{"formula": "Mg2SSe", "sg": "P-4m2", "xc": "PBEsol", "remark": "without LO-TO splitting", "ω_max(Γ) [cm^-1]": 326}